DFT results

tetragonal Sc$_4$AsSe$_4$ (space group No. 87), (001)-oriented surface, 5.4 Å slab / r2SCAN meta-GGA / E$_{surf}$: 0.42 J/m^2
Lu2Ni2In, (100) film, about 7 Å thick, with Sc for the outermost Lu / HSE06 hybrid DFT / electron work function: 3.09 eV
AgCd2GaS2Se2 (space group Pm), Zn substituting for Ga, 1 in 4 / r2SCAN meta-GGA / unit-cell parameter a: 6.846 Å / lattice parameter b: 4.050 Å / cell parameter along the c axis: 7.281 Å / ⟨d⟩ from the doped site to its 4 NNs: 2.475 Å / volumetric strain based on volume per atom: -0.805 %
NbWMo4 (space group Cmm2), (010) surface, 4.5 Å film / r2SCAN meta-GGA / average nearest-neighbor distance: 2.549 Å / film thickness (nucleus to nucleus): 2.455 Å / smallest interatomic separation: 2.473 Å
trigonal CsK$_2$ScP$_2$O$_8$ (space group No. 164), neutral phosphorus vacancy, 28-atom supercell / r2SCAN meta-GGA (remark: doubtful: the cell's symmetry or starting geometry may have kept it from a lower structure) / M$_{tot}$ per cell: 5 μB / largest local magnetic moment (spin contribution): 1.713 μB
rhombohedral MgCd$_3$S$_2$Se$_2$ (space group No. 160), neutral magnesium vacancy, 32-atom supercell / r2SCAN meta-GGA (remark: doubtful: the moment doesn't fit the electron count, so bands are partly filled on this k-mesh) / M$_{tot}$ per cell: 1.556 μB / largest local magnetic moment (spin contribution): 0.326 μB
Mg$_2$Eu intermetallic, thin film exposing the (10$\bar{1}$0) face, approximately 11 Å thick / DFT (PBEsol) (remark: doubtful) / near-Fermi-level density of states (DOS, window half-width ≈ 0.2 eV): 1.112 states/eV per atom
orthorhombic Pb$_2$SeTe (space group No. 25), neutral tellurium vacancy, pure-element reservoirs, 32-atom supercell / DFT (PBEsol) / defect formation energy: 1.85 eV
thortveitite-type Co$_2$P$_2$O$_7$, (110)-oriented surface, 15.0 Å slab / r2SCAN+rVV10 / largest local magnetic moment (spin contribution): 2.687 μB
monoclinic yttrium silver sulfide YAgS$_2$ (space group No. 5) / HSE06 hybrid DFT / calculated lowest direct bandgap: 3.345 eV
Y2CoMnO6 (space group P21/c), (010) surface, 5.6 Å film / HSE06 hybrid DFT / net magnetization: 0.60 μB/atom
tetragonal Y$_2$Pd$_2$In intermetallic (space group No. 127) / DFT (PBEsol) / near-Fermi-level density of states (DOS, window half-width ≈ 0.4 eV): 0.590 states/eV per atom
tetragonal CrMn$_2$Ni intermetallic (space group No. 123), (110)-oriented surface, 4.1 Å slab / r2SCAN meta-GGA (remark: doubtful) / near-Fermi-level density of states (DOS, window half-width ≈ 0.2 eV): 0.592 states/eV per atom / DOS spin polarization near E$_F$: -34.91 % / largest local magnetic moment (spin contribution): 3.533 μB
alpha-cristobalite GeO2 (space group P41212) / GW (G0W0 from r2SCAN) / calculated largest gap near E$_F$: 6.558 eV / calculated E$_{LUMO}$ − E$_{HOMO}$: 6.558 eV [measured: GeO2 (rutile, P42/mnm): band gap 4.68 eV]
rhombohedral indium aluminum arsenide InAl$_5$As$_6$ (space group No. 146), neutral arsenic vacancy (site 1 of 4), 24-atom supercell / MS1 (remark: doubtful) / M$_{tot}$ per cell: 1.001 μB
monoclinic ruthenium osmium selenide RuOsSe$_4$ (space group No. 10) / WC / calculated largest gap near E$_F$: 0.466 eV / calculated E$_{LUMO}$ − E$_{HOMO}$: 0.466 eV
trigonal Fe$_2$Co$_3$Pd$_3$ intermetallic (space group No. 156), (11$\bar{2}$0)-oriented surface, 4.0 Å slab / HISS (remark: doubtful) / electron work function: 4.07 eV
MgLaSn2 (space group I-42m), Zn substituting for Mg, 1 in 8 / r2SCAN meta-GGA / energy of substitution: 0.61 eV
Sc4RuInGa2 (space group R-3m), Hf substituting for Sc (14-fold site), 1 in 16 / r2SCAN+SOC / near-Fermi-level density of states (DOS, window half-width ≈ 0.4 eV): 0.429 states/eV per atom
4H-Ag (space group No. 194), magnesium at a substitutional site (site 1 of 2), site fraction 1/48 / r2SCAN meta-GGA / energy of substitution: -0.44 eV
rhombohedral barium scandium bismuth oxide Ba$_2$ScBiO$_6$ (space group No. 148), chlorine-on-oxygen substitution, site fraction 1/18 / DFT (PBEsol) / unit-cell parameter a: 5.972 Å / cell parameter along the c axis: 14.74 Å / ⟨d⟩ from the doped site to its 2 NNs: 2.605 Å / volumetric strain based on volume per atom: 5.042 %
tetragonal Nb$_7$Mo intermetallic (space group No. 123) / DFT (PBEsol) / near-Fermi-level density of states (DOS, window half-width ≈ 0.4 eV): 1.231 states/eV per atom
orthorhombic Sc$_2$NiAl intermetallic (space group No. 25), neutral scandium vacancy (14-fold site), pure-element reservoirs, 32-atom supercell / PET-OMat-S (machine-learned potential) / defect formation energy: 2.11 eV
orthorhombic potassium strontium bromide KSrBr$_3$ (space group No. 63) / HISS+SOC / calculated electronic band gap: 5.90 eV
tetragonal zirconium vanadium boride ZrV$_2$B$_2$ (space group No. 139) / PET-OMat-S (machine-learned potential) (remark: without LO-TO splitting) / ω$_{max}$(Γ): 665 cm⁻¹
tantalum molybdenum sulfide Ta$_2$Mo$_3$S$_{10}$, neutral sulfur antisite on the molybdenum site (site 3 of 3) in a sheet, 30-atom supercell / HSE06 hybrid DFT (remark: doubtful) / electron work function: 5.97 eV
tetragonal Pt$_3$AuZn$_4$ intermetallic (space group No. 123), (110)-oriented surface, 8.1 Å slab / HISS (remark: doubtful: it includes the strain energy of another functional's geometry) / E$_{surf}$: 1.62 J/m^2
triclinic Ga$_3$Al$_5$P$_4$As$_4$ (space group No. 1), tin-on-gallium substitution (site 3 of 3), site fraction 1/6 / HSE06 hybrid DFT (remark: doubtful: it includes the strain energy of another functional's geometry) / energy of substitution: 2.00 eV
hexagonal Hf$_4$C$_2$AsSe (space group No. 187), (11$\bar{2}$0)-oriented surface, 5.1 Å slab / v2-sregTM / calculated electronic band gap: 0.00 eV
orthorhombic potassium lithium copper chloride KLiCu$_2$Cl$_4$ (space group No. 23), neutral lithium antisite on the copper site, 32-atom supercell / HSE06 hybrid DFT / maximum host-atom displacement Δr$_{max}$: 0.113 Å
pyrochlore-type In$_2$Si$_2$O$_7$, mercury-on-indium substitution, site fraction 1/8 / DFT (PBEsol) / energy of substitution: 4.58 eV
orthorhombic ErSeO$_3$Cl (space group No. 62), (010)-oriented surface, 3.5 Å slab / DFT (PBEsol) / net magnetization: 0.50 μB/atom